Cu (111), bare, reaction [C4H9S]* + RuCpEt(CO)2 → Et* + [C4H9S]Ru(C5H5)(CO)2 (RuCpEt(CO)2 = dicarbonyl(cyclopentadienyl)(ethyl)ruthenium) at a full inhibitor layer of butanethiol (bound by BuSH → C4H9S* + ½ H2; 6.1 per nm²), surface cell area 1.48 nm², p = 10 Pa; transition-state theory on r²SCAN+rVV10 (remark: not checked against measurements; a surface atom is drawn up, over an unknown barrier; an inhibitor lifts off the surface, over an unknown barrier; from a constrained structure, not a true saddle; with estimated vibrations); base-10 logarithm of the Arrhenius A factor for reaction from the adsorbed precursor state in s⁻¹ at 250 °C: 12.2; log10 of the surface reaction rate constant relative to the adsorbed state, k in s⁻¹, T = 250 °C: -38.7
amorphous HfO2 with 6.7 F per nm², reaction [C6H7N]* + HfCl4 → [C6H7N]·HfCl4 at a full inhibitor layer of aniline (bound by aniline → aniline*; 3.3 per nm²), 1.19 nm² cell, gas at 10 Pa; transition-state theory on r²SCAN+rVV10 (remark: not checked against measurements; an unconfirmed saddle; one patch of a glass that a learned potential made; the slab has a lower form; with estimated vibrations); base-10 logarithm of the Arrhenius A factor for reaction from the adsorbed precursor state in s⁻¹ at 250 °C: 11.6
Ru (0001), bare, reaction [C8H20NSi]* + Hf(NMe2)4 → NMe2* + [C8H20NSi]Hf(NMe2)3* (Hf(NMe2)4 = tetrakis(dimethylamido)hafnium) at a full inhibitor layer of butyl(dimethylamino)dimethylsilane (bound by SiMe2(nBu)(NMe2) → SiC8H20N* + ½ H2; 1.9 per nm²), less one molecule per cell,, surface cell area 1.57 nm², p = 10 Pa; transition-state theory on r²SCAN+rVV10 (remark: not checked against measurements; from a constrained structure, not a true saddle; with estimated vibrations); base-10 logarithm of the Arrhenius A factor for reaction from the adsorbed precursor state in s⁻¹ at 250 °C: 13.1; log10 of the surface reaction rate constant relative to the adsorbed state, k in s⁻¹, T = 250 °C: -14.0
TiN (100), bare, reaction LaCp3 → La(C5H5)2* + C5H5* (LaCp3 = tris(cyclopentadienyl)lanthanum) at a full inhibitor layer of butanethiol (bound by BuSH → C4H9S* + ½ H2; 5.6 per nm²), surface cell area 1.78 nm², p = 10 Pa; transition-state theory on r²SCAN+rVV10 (remark: not checked against measurements; a surface atom is drawn up, over an unknown barrier; from a constrained structure, not a true saddle; its electronic state is in doubt; the inhibitors move aside, over an unknown barrier; the reference layer relaxed to a lower form; the top may be a constrained point on the way into the layer; with estimated vibrations); base-10 logarithm of the Arrhenius A factor for reaction from the adsorbed precursor state in s⁻¹ at 250 °C: 12.7; log10 of the surface reaction rate constant relative to the adsorbed state, k in s⁻¹, T = 250 °C: -71.1
W (110), bare, reaction [C5H14NSi]* + HfCl4 → Cl* + [C5H14NSi]HfCl3* at a full inhibitor layer of (dimethylamino)trimethylsilane (bound by SiMe3(NMe2) → SiC5H14N* + ½ H2; 2.0 per nm²), surface cell area 1.48 nm², p = 10 Pa; transition-state theory on r²SCAN+rVV10 (remark: not checked against measurements; from a constrained structure, not a true saddle; the top may be a constrained point on the way into the layer; with estimated vibrations); base-10 logarithm of the Arrhenius A factor for reaction from the adsorbed precursor state in s⁻¹ at 250 °C: 11.6
amorphous InGaZnO$_4$ surface with an OH density of 6.9 nm⁻², reaction Hf(MeCp)2Me(OMe) → Hf(MeCp)2(OMe)* + Me* (with one of the surface's OH pulled off it and onto the Hf in the product's settled form, so that the unit has no bond to the surface; Hf(MeCp)2Me(OMe) = methoxo(methyl)bis(methylcyclopentadienyl)hafnium), surface cell area 1.16 nm², p = 10 Pa; transition-state theory on r²SCAN+rVV10 (remark: this method missed its lab check on sticking probabilities; one patch of a glass that a learned potential made; the slab has a lower form; with estimated vibrations); base-10 logarithm of the Arrhenius A factor for reaction from the adsorbed precursor state in s⁻¹ at 250 °C: 12.5; log10 of the surface reaction rate constant relative to the adsorbed state, k in s⁻¹, T = 250 °C: 7.0
hydroxylated hexagonal La$_2$O$_3$(0001) (10.0 OH/nm²), reaction MoO2Cl2 → MoO2Cl* + Cl* at a full inhibitor layer of butanethiol (bound by BuSH + OH* → C4H9S* + H2O; 5.8 per nm²), surface cell area 1.20 nm², p = 10 Pa; transition-state theory on r²SCAN+rVV10 (remark: not checked against measurements; from a constrained structure, not a true saddle; the slab has a lower form; the surface has many forms, and lower ones may exist; with estimated vibrations); base-10 logarithm of the Arrhenius A factor for reaction from the adsorbed precursor state in s⁻¹ at 400 °C: 12.4; log10 of the surface reaction rate constant relative to the adsorbed state, k in s⁻¹, T = 400 °C: 1.4
Mo(110)-(2×1)-O (0.5 ML, threefold hollow sites), reaction [C2H6N]* + Ru(EtCp)2 → EtCp* + [C2H6N]Ru(EtCp) (Ru(EtCp)2 = bis(ethylcyclopentadienyl)ruthenium) at a full inhibitor layer of (dimethylamino)trimethylsilane (bound by SiMe3(NMe2) → SiC3H9* + C2H6N*; 1.1 per nm²), surface cell area 1.82 nm², p = 10 Pa; transition-state theory on r²SCAN+rVV10 (remark: not checked against measurements; a structure isn't fully relaxed; from a constrained structure, not a true saddle; the products lie above the transition state; with estimated vibrations); base-10 logarithm of the Arrhenius A factor for reaction from the adsorbed precursor state in s⁻¹ at 250 °C: 13.5; log10 of the surface reaction rate constant relative to the adsorbed state, k in s⁻¹, T = 250 °C: -17.5
amorphous MoO3 with 4.1 OH per nm² (a model of molybdenum's native oxide), reaction C4H12NOSi* + H2 → C4H13NOSi + H* at a full inhibitor layer of bis(dimethylamino)dimethylsilane (bound by SiMe2(NMe2)2 + H* → SiC4H12N* + C2H7N; 2.0 per nm²), 1.46 nm² cell, gas at 10 Pa; transition-state theory on r²SCAN+rVV10 (remark: this method missed its lab check on layers' densities and losses; one patch of a glass that a learned potential made; with estimated vibrations); base-10 logarithm of the Arrhenius A factor for reaction from the adsorbed precursor state in s⁻¹ at 250 °C: 12.1; log10 of the surface reaction rate constant relative to the adsorbed state, k in s⁻¹, T = 250 °C: -6.9
bare NiSi(010), in the setting Pnma, whose b is the shortest axis, reaction Hf(NMe2)4 → C8H23HfN4* + H* (by C-H scission; Hf(NMe2)4 = tetrakis(dimethylamido)hafnium) at a full inhibitor layer of butanethiol (bound by BuSH → C4H9S* + H*; 4.4 per nm²), less one molecule per cell,, 1.13 nm² cell, gas at 10 Pa; transition-state theory on r²SCAN+rVV10 (remark: not checked against measurements; crowded by its periodic images; the inhibitors move aside, over an unknown barrier; the reference layer relaxed to a lower form; the slab has a lower form; with estimated vibrations); base-10 logarithm of the Arrhenius A factor for reaction from the adsorbed precursor state in s⁻¹ at 250 °C: 7.0; log10 of the surface reaction rate constant relative to the adsorbed state, k in s⁻¹, T = 250 °C: -10.4
Si(100)-(2×1), with one OH and one H on each dimer, and every OH on the same side of the row, reaction O-[C3H9Si]* + HfCl4 → O-HfCl3* + [C3H9Si]Cl at a full inhibitor layer of (dimethylamino)trimethylsilane (bound by SiMe3(NMe2) + H* → SiC3H9* + C2H7N; 3.4 per nm²), less one molecule per cell,, 1.18 nm² cell, gas at 10 Pa; transition-state theory on r²SCAN+rVV10 (remark: not checked against measurements; with estimated vibrations); base-10 logarithm of the Arrhenius A factor for reaction from the adsorbed precursor state in s⁻¹ at 250 °C: 13.1; log10 of the surface reaction rate constant relative to the adsorbed state, k in s⁻¹, T = 250 °C: -7.9
bare NiAl(110), reaction [C6H6N]* + Ru(EtCp)2 → EtCp* + [C6H6N]Ru(EtCp) (Ru(EtCp)2 = bis(ethylcyclopentadienyl)ruthenium) at a full inhibitor layer of aniline (bound by aniline → C6H6N* + ½ H2; 4.3 per nm²), less one molecule per cell,, 0.92 nm² cell, gas at 10 Pa; transition-state theory on r²SCAN+rVV10 (remark: not checked against measurements; a higher saddle may lie on the way; a lower path may exist; crowded by its periodic images; from a constrained structure, not a true saddle; with estimated vibrations); base-10 logarithm of the Arrhenius A factor for reaction from the adsorbed precursor state in s⁻¹ at 250 °C: 14.0; log10 of the surface reaction rate constant relative to the adsorbed state, k in s⁻¹, T = 250 °C: -25.2
hydroxylated wurtzite ZnO(0001) (5.6 bridging OH/nm²), reaction O-[C3H9Si]* + Ru(EtCp)2 → O-Ru(EtCp)* + [C3H9Si]EtCp (Ru(EtCp)2 = bis(ethylcyclopentadienyl)ruthenium) at a full inhibitor layer of (dimethylamino)trimethylsilane (bound by SiMe3(NMe2) + H* → SiC3H9* + C2H7N; 2.8 per nm²), surface cell area 1.44 nm², p = 10 Pa; transition-state theory on r²SCAN+rVV10 (remark: not checked against measurements; from a constrained structure, not a true saddle; the polar slab has an unscreened field; with estimated vibrations); base-10 logarithm of the Arrhenius A factor for reaction from the adsorbed precursor state in s⁻¹ at 250 °C: 13.6; log10 of the surface reaction rate constant relative to the adsorbed state, k in s⁻¹, T = 250 °C: -43.2
Si0.5Ge0.5(100), with OH on each dimer's Si and H on its Ge, on alternate sides of the row, reaction Ru(tmm)(CO)3 → Ru(tmm)(CO)2* + CO (Ru(tmm)(CO)3 = tricarbonyl(trimethylenemethane)ruthenium) at a full inhibitor layer of (dimethylamino)trimethylsilane (bound by SiMe3(NMe2) + H* → SiC3H9* + C2H7N; 3.3 per nm²), 1.22 nm² cell, gas at 10 Pa; transition-state theory on r²SCAN+rVV10 (remark: not checked against measurements; from a constrained structure, not a true saddle; one random arrangement of the alloy; with estimated vibrations); base-10 logarithm of the Arrhenius A factor for reaction from the adsorbed precursor state in s⁻¹ at 250 °C: 12.0; log10 of the surface reaction rate constant relative to the adsorbed state, k in s⁻¹, T = 250 °C: -47.7
amorphous SiO$_2$ surface with an OH density of 4.1 nm⁻², reaction O-H* + Ta(NtBu)(NMe2)3 → O-Ta(NHtBu)(NMe2)3* (Ta(NtBu)(NMe2)3 = (tert-butylimido)tris(dimethylamido)tantalum) at a full inhibitor layer of (dimethylamino)trimethylsilane (bound by SiMe3(NMe2) + H* → SiC3H9* + C2H7N; 2.8 per nm²), surface cell area 1.45 nm², p = 10 Pa; transition-state theory on r²SCAN+rVV10 (remark: not checked against measurements; one patch of a glass that a learned potential made; the slab has a lower form; with estimated vibrations); base-10 logarithm of the Arrhenius A factor for reaction from the adsorbed precursor state in s⁻¹ at 250 °C: 11.7; log10 of the surface reaction rate constant relative to the adsorbed state, k in s⁻¹, T = 250 °C: -11.0
bare cubic TaN(100), distorted, reaction [C6H5N]H* + Hf(NMe2)4 → [C6H5N]Hf(NMe2)3* + HNMe2 (Hf(NMe2)4 = tetrakis(dimethylamido)hafnium) at a full inhibitor layer of aniline (bound by aniline → C6H6N* + ½ H2; 3.9 per nm²), 1.54 nm² cell, gas at 10 Pa; transition-state theory on r²SCAN+rVV10 (remark: not checked against measurements; from a constrained structure, not a true saddle; its electronic state is in doubt; the ideal slab's distortion is peculiar to this cell; with estimated vibrations); base-10 logarithm of the Arrhenius A factor for reaction from the adsorbed precursor state in s⁻¹ at 250 °C: 6.6; log10 of the surface reaction rate constant relative to the adsorbed state, k in s⁻¹, T = 250 °C: -35.2
amorphous Al2O3 with 7.2 OH per nm², reaction O-H* + AlMe2(OiPr) → O-AlMe(OiPr)* + CH4 (AlMe2(OiPr) = isopropoxodimethylaluminium) at a full inhibitor layer of (dimethylamino)trimethylsilane (bound by SiMe3(NMe2) + H* → SiC3H9* + C2H7N; 2.7 per nm²), 1.11 nm² cell, gas at 10 Pa; transition-state theory on r²SCAN+rVV10 (remark: not checked against measurements; one patch of a glass that a learned potential made; the slab has a lower form; with estimated vibrations); base-10 logarithm of the Arrhenius A factor for reaction from the adsorbed precursor state in s⁻¹ at 250 °C: 11.7; log10 of the surface reaction rate constant relative to the adsorbed state, k in s⁻¹, T = 250 °C: -0.3